[r2SCAN meta-GGA] fluorite-type CoSi2, +1.6% biaxial strain parallel to (001), zero out-of-plane strain: DOS near EF (about ±0.2 eV) = 0.334 states/eV per atom, average Fermi velocity = 7.633 10⁵ m/s, total energy per atom referenced to zero strain = 8.136 meV per atom, average in-plane stress (tensile positive) = 6.271 GPa
[r2SCAN meta-GGA] In2GaP2Bi in P3m1, -1% biaxial strain in the (0001) plane: DOS near EF (about ±0.2 eV) = 0.022 states/eV per atom